At the HSE06+D3 level, CsGdCdSe3 in Cmcm (remark: in its own antiferromagnetic order) shows a net moment of 0.00 μB/atom.